- Li2Fe2PAs (P4mm), spins alternating (110) planes: GGA-PBEsol average DOS within approximately ±0.4 eV of the Fermi level 0.468 states/eV per atom, largest atomic spin magnetic moment 1.004 μ_B
- MgMn2Se4 (Fd-3m): DFT-LDA (remark: doubtful) average DOS within approximately ±0.4 eV of the Fermi level 0.820 states/eV per atom, spin polarization near the Fermi level -69.49 %
- Al3Ta2N3O4 (I-4m2): GGA-PBEsol average DOS within approximately ±0.4 eV of the Fermi level 0.110 states/eV per atom
- In3N2P (P3m1): LAK average DOS within approximately ±0.4 eV of the Fermi level 0.058 states/eV per atom